DFT results

Crystal; Space group; System; Theory; Remark; Result
Mg-Ta-Cu compound MgTaCu2; P4/mmm, no. 123; -; r2SCAN; -; "phonon-limited basal-plane resistivity at room temperature 12.78 μΩ·cm; ρ_ph(300 K) along c 24.49 μΩ·cm; total EPC strength λ 0.542; mean free path of electrons at room temperature 6.946 nm"
titanium zinc silicide (Ti2ZnSi); P4/mmm, no. 123; -; r2SCAN; -; "phonon-limited basal-plane resistivity at room temperature 13.38 μΩ·cm; ρ_ph(300 K) along c 54.12 μΩ·cm; total EPC strength λ 0.334; mean free path of electrons at room temperature 6.207 nm"
Sr-Au-Zn compound SrAu2Zn2; I4/mmm, no. 139; -; r2SCAN; -; "phonon-limited basal-plane resistivity at room temperature 12.34 μΩ·cm; ρ_ph(300 K) along c 22.48 μΩ·cm; total EPC strength λ 0.430; mean free path of electrons at room temperature 9.507 nm"
LaPdZnGe2; I-4m2; -; r2SCAN; -; "phonon-limited basal-plane resistivity at room temperature 25.96 μΩ·cm; ρ_ph(300 K) along c 34.02 μΩ·cm; total EPC strength λ 0.431; mean free path of electrons at room temperature 8.265 nm"
D022 MoNi3; I4/mmm, no. 139; -; r2SCAN; -; "phonon-limited basal-plane resistivity at room temperature 14.63 μΩ·cm; ρ_ph(300 K) along c 60.04 μΩ·cm; total EPC strength λ 0.387; mean free path of electrons at room temperature 5.142 nm"
Ru-Cu-Al compound Ru2CuAl3; P4/mmm, no. 123; -; r2SCAN; -; "phonon-limited basal-plane resistivity at room temperature 6.472 μΩ·cm; ρ_ph(300 K) along c 12.35 μΩ·cm; mean free path of electrons at room temperature 18.66 nm"
AuRh3; P-6m2; on the lattice of IrRh3; r2SCAN; -; "phonon-limited basal-plane resistivity at room temperature 18.01 μΩ·cm; ρ_ph(300 K) along c 19.54 μΩ·cm; total EPC strength λ 0.671; mean free path of electrons at room temperature 3.197 nm"
BaGa4; I4/mmm; -; r2SCAN; -; "phonon-limited basal-plane resistivity at room temperature 18.35 μΩ·cm; ρ_ph(300 K) along c 38.80 μΩ·cm; total EPC strength λ 0.416; mean free path of electrons at room temperature 9.749 nm"
Au2Ag2Al; I4/mmm; -; r2SCAN; -; "phonon-limited basal-plane resistivity at room temperature 5.958 μΩ·cm; ρ_ph(300 K) along c 7.239 μΩ·cm; total EPC strength λ 0.327; mean free path of electrons at room temperature 17.57 nm"
Au-Cu-Ga compound AuCuGa4; P4/mmm, no. 123; -; r2SCAN; -; "phonon-limited basal-plane resistivity at room temperature 9.861 μΩ·cm; ρ_ph(300 K) along c 13.05 μΩ·cm; total EPC strength λ 0.530; mean free path of electrons at room temperature 10.89 nm"
AlMoSiN; P63mc; -; r2SCAN; -; "phonon-limited basal-plane resistivity at room temperature 45.06 μΩ·cm; ρ_ph(300 K) along c 89.67 μΩ·cm; total EPC strength λ 1.219; mean free path of electrons at room temperature 1.911 nm"
VGe2; I4/mmm; -; PBEsol; -; "phonon-limited basal-plane resistivity at room temperature 11.43 μΩ·cm; ρ_ph(300 K) along c 16.46 μΩ·cm; total EPC strength λ 0.221; mean free path of electrons at room temperature 10.50 nm"
Rh-Pd-In compound RhPd2In3; P4/mmm, no. 123; -; r2SCAN; -; "phonon-limited basal-plane resistivity at room temperature 15.04 μΩ·cm; ρ_ph(300 K) along c 13.95 μΩ·cm; total EPC strength λ 0.584; mean free path of electrons at room temperature 10.72 nm"
V4SiC2S; P-6m2, no. 187; in the Ti4SiC2S lattice; PBEsol; -; "phonon-limited basal-plane resistivity at room temperature 39.44 μΩ·cm; ρ_ph(300 K) along c 107.2 μΩ·cm; total EPC strength λ 0.678; mean free path of electrons at room temperature 2.389 nm"
strontium calcium silicide (SrCaSi4); I-4m2, no. 119; -; r2SCAN; -; "phonon-limited basal-plane resistivity at room temperature 23.23 μΩ·cm; ρ_ph(300 K) along c 46.55 μΩ·cm; total EPC strength λ 0.389; mean free path of electrons at room temperature 8.695 nm"
vanadium palladium sulfide (VPdS2); P-6m2, no. 187; -; PBEsol; doubtful; phonon-limited basal-plane resistivity at room temperature 29.84 μΩ·cm